First-principles data

## Si(100)-(2×1):Cl with one Cl on each dimer atom, etch step (*Si)2(*SiCl)GeCl + HCl(g) → (*Si)2GeCl2 + *SiHCl (HCl breaking the Ge-Si dimer bond; Ge in place of the reacting Si atom), A = 1.18 nm² per surface cell
transition-state theory on RPBE//r2SCAN+rVV10 results
remark: r2SCAN+rVV10 missed its lab check on barriers; a lower path may exist
log10 of the gas-surface reaction rate per open site in s⁻¹ at 1 Torr and 25 °C, gas phase as the initial state: -37.5
log10 of the gas-surface reaction rate per open site in s⁻¹ at 1 Torr and 250 °C, gas phase as the initial state: -20.1
log10 of the gas-surface reaction rate per open site in s⁻¹ at 1 Torr and 600 °C, gas phase as the initial state: -10.7

## amorphous SiO2 with 4.1 OH groups per square nanometer, reaction O-H* + Si2H6 → O-SiH3* + SiH4 (first ligand exchange), lateral cell area of 1.45 nm²
transition-state theory on r2SCAN+rVV10 results
remark: this method missed its lab check on barriers; one patch of a glass that a learned potential made
common logarithm of the barrier-crossing frequency per free site, in s⁻¹, from the gas at 1 Torr and 100 °C: -16.6
common logarithm of the barrier-crossing frequency per free site, in s⁻¹, from the gas at 1 Torr and 200 °C: -12.8
common logarithm of the barrier-crossing frequency per free site, in s⁻¹, from the gas at 1 Torr and 300 °C: -10.3
common logarithm of the barrier-crossing frequency per free site, in s⁻¹, from the gas at 1 Torr and 400 °C: -8.6
log10 k (s⁻¹) for barrier crossing from the adsorbed state, 100 °C: -12.3
log10 k (s⁻¹) for barrier crossing from the adsorbed state, 200 °C: -7.3

## Si0.5Ge0.5(100)-2×1 with one H saturating the dangling bond of each dimer atom, etch step (*Si)Si(OH)3 + H2O(g) → *SiH + Si(OH)4(g) (H2O breaking the last Si-Si back bond; once the site has reacted with 2 H2O), Si site with initial bond lengths Si–O 1.63, 1.64, 1.65 Å and Si–Si 2.36 Å, 2.36 Å bond cleaved, 1.22 nm² cell
transition-state theory on HSE06-D3(BJ)//r2SCAN+rVV10 results
remark: r2SCAN+rVV10 missed its lab check on barriers; one random arrangement of the alloy
log10 of the elementary-step rate per free surface site in s⁻¹ from the gas at p = 1 Torr and T = 25 °C: -17.5
log10 of the elementary-step rate per free surface site in s⁻¹ from the gas at p = 1 Torr and T = 250 °C: -9.3
log10 of the elementary-step rate per free surface site in s⁻¹ from the gas at p = 1 Torr and T = 600 °C: -5.0
log₁₀ of the surface reaction rate constant k (s⁻¹) from the adsorbed state at 25 °C: -13.5
log₁₀ of the surface reaction rate constant k (s⁻¹) from the adsorbed state at 250 °C: -2.8
log₁₀ of the surface reaction rate constant k (s⁻¹) from the adsorbed state at 600 °C: 2.8